DFT results

## FeTiSb, (110)-oriented film, thickness ~8 Å, Mn replacing the outermost Ti atoms
DFT (PBEsol) results
remark: doubtful
work function: 4.36 eV

## ordered W0.5Mo0.5N in #156, (11-20) face, thickness t = 8.7 Å
DFT (PBEsol) results
work function: 4.24 eV

## Ni2HfSi2 in #139, (100) face, thickness t = 3.7 Å
DFT (PBE) results
work function: 4.40 eV

## niobium disulphide in #194, 2D sheet, 1 monolayer
LDA+SOC results
work function: 6.30 eV

## cobalt monoboride, (010)-oriented film, thickness ~11 Å, P replacing the outermost B atoms
RPBE results
work function: 4.97 eV

## HfCoNiSi2 in I-4m2, (100) surface, 7.4 Å film
DFT (PBEsol) results
work function: 4.51 eV

## NiCo3Si2 in #11, (010) face, thickness t = 3.7 Å
r²SCAN+rVV10 results
work function: 4.96 eV

## CaBi2 in Cmcm, (001) surface, 6.8 Å film
DFT (LDA) results
work function: 4.20 eV

## PdRuGe2 in #4, (100) face, thickness t = 14.7 Å
DFT (PBEsol) results
remark: doubtful
work function: 4.40 eV

## NbW2S6 in Cm, sheet, 2 layers
PBE+D3(BJ) results
work function: 5.90 eV

## arsenic(III) sulfide, neutral As-site vacancy (V_As) (site 3 of 4) in a sheet, supercell size: 20 atoms
vdW-DF-cx results
remark: doubtful
work function: 4.81 eV

## scandium mononitride, (001)-oriented film, approximately 11 Å thick
DFT (LDA) results
work function: 4.02 eV

## niobium metal, (111) face, thickness t = 5.7 Å
DFT (PBEsol) results
work function: 3.71 eV
experimental value: work function 4.36 eV (bcc, single crystal, (111) face)

## titanium diantimonide in #140, (101) face, thickness t = 10.8 Å
DFT (PBEsol) results
work function: 4.25 eV

## ZrCo6Ge6 in P6/mmm, (10-11) surface, 7.6 Å film
DFT (PBE) results
work function: 4.78 eV

## Cr2VO6 in #136, (001) face, thickness t = 17.1 Å
RPBE results
work function: 4.24 eV

## Al5Mo in #182, (10-10) face, thickness t = 8.5 Å
DFT (PBE) results
work function: 4.10 eV

## ordered Hf0.5Ti0.5C in #123, (110) face, thickness t = 8.9 Å
PW91 results
work function: 4.05 eV

## Al2Cu2Pt in #12, (001) face, thickness t = 8.9 Å
DFT (PBE) results
work function: 3.80 eV

## Ta4SeS in P4mm, sheet, 1 layer
PBE+D3(BJ) results
remark: doubtful
work function: 3.61 eV

## ordered W0.5Mo0.5Si2 in #12, (100) face, thickness t = 11.8 Å
optB88-vdW results
work function: 4.55 eV

## BiSbSe3, Bi-site Mn (Mn_Bi) in a sheet, 25% Mn substitution
rSCAN results
remark: doubtful
work function: 5.82 eV

## PtGe4 in #125, (101) face, thickness t = 7.6 Å
DFT (PBE) results
work function: 4.13 eV

## VTiO4 in #65, (100) face, thickness t = 13.0 Å
AM05 results
work function: 5.55 eV

## In8CuAu in #21, (010) face, thickness t = 12.2 Å
AM05 results
work function: 3.72 eV

## Au4NI in I-4m2, (100) surface, 10.8 Å film
DFT (PBEsol) results
work function: 4.41 eV

## ordered W0.5Mo0.5 in #74, (001) face, thickness t = 18.0 Å
DFT (PBEsol) results
work function: 4.79 eV

## Al2CuCo in #65, (010) face, thickness t = 9.8 Å
DFT (r2SCAN) results
work function: 4.55 eV

## ordered In0.5Ga0.5P in #166, (11-20) face, thickness t = 5.6 Å
DFT (r2SCAN) results
work function: 4.84 eV

## zirconium ditelluride in #164, 2D sheet, 3-layer slab
rSCAN results
work function: 5.05 eV

## WC-type chromium monocarbide, (11-20) face, thickness t = 5.3 Å
optB88-vdW results
remark: doubtful
work function: 4.33 eV

## AlB2-type zirconium diboride in #191, (11-20) face, thickness t = 4.7 Å
DFT (LDA) results
work function: 4.25 eV
experimental value: ZrB2 (P6/mmm): work function 3.69 eV (extrapolated to 0 K from linear high-temperature dependence)